amorphous form of InGaZnO4, O atom (bonded to 1 In, 1 Ga and 1 Zn at 1.82 to 2.13 Å), defect-free, melt-quenched sample 4 by HSE06 on r2SCAN geometries (remark: such values missed their lab check; a learned potential made the glass) => ¹⁷O QCC (C_Q) 5.37 MHz